Task: estimate the DD-PBE0 on HSE06 geometries result for a Mn dopant on a Ga site neighboring an As dopant on a N site in hexagonal gallium(III) nitride (charge -1, spin 5/2, about C3v symmetry, nucleus: Ga with 4 N at 1.96 to 1.98 Å, 5.66 Å from the atom with the most spin).
Answer: CQ(⁶⁹Ga) 9.41 MHz and N↑ − N↓ in the atom's Voronoi cell 0.005 electrons

Task: estimate the DD-PBE0 on HSE06 geometries result for Be on Ga's site next to Mg on Ga's site in β-Ga2O3 (C2/m) (charge -1, spin 1/2, on the Ga site with 4 O at a mean 1.84 Å and the Ga site with 6 O at a mean 2.00 Å, about C1 symmetry, nucleus: Ga with 4 O at 1.81 to 1.91 Å, 1.91 Å from the atom with the most spin).
Answer: CQ(⁶⁹Ga) 29.2 MHz and N↑ − N↓ in the atom's Voronoi cell -0.007 electrons